r²SCAN+rVV10 predicts that As substituting for O (4-fold site) in KSbP2O8 (space group R-3) (1 in 32) has a M$_{tot}$ per cell of 1 μ_B and a highest spin magnetic moment among all atomic sites of 0.343 μ_B.

N12 predicts that Na$_{2}$MnSnO$_{4}$ (space group P2/m) has a near-Fermi-level density of states (DOS, window half-width ≈ 0.4 eV) of 0.153 states/eV per atom, a DOS spin polarization near E$_{F}$ of 81.59 % and a highest spin magnetic moment among all atomic sites of 4.357 μ_B.

CAM-B3LYP predicts that O-site S (SO) in NiO (space group R-3m) (1/14 substitution) has a M$_{tot}$ per cell of 0.000 μ_B and a highest spin magnetic moment among all atomic sites of 1.708 μ_B.

r²SCAN predicts that MgLa$_{2}$Au$_{3}$Ga$_{4}$ (space group P-4m2) has a unit-cell parameter a of 4.380 Å and a unit-cell parameter c of 11.01 Å.

SCAN+rVV10 predicts that ordered Mg$_{0.75}$Hg$_{0.25}$S (space group P-43m) has a calculated largest gap near E$_{F}$ of 2.277 eV and a calculated energy of the lowest unoccupied state relative to the highest occupied state of 2.277 eV.

PBEsol gives a (101)-oriented surface of Cs$_{2}$TeI$_{4}$ (space group I4/mmm) (6.4 Å thick layer) an E$_{vac}$ − E$_{VBM}$ of 5.00 eV.

rVV10 gives a sheet of AuNbS$_{3}$ (space group P2$_{1}$/m) (2L) an electron affinity of 5.60 eV.

r²SCAN predicts that Zn substituting for Cu (next to 8 Cu) in Pd3Cu4 (space group R-3) (1 in 16) has a substitutional energy of -0.67 eV.